DFT (PBE) run on infinite-layer CaCoO2 (P4/mmm), uniaxially strained by -1.6% along [100] finished: volume = 11.7 Å³/atom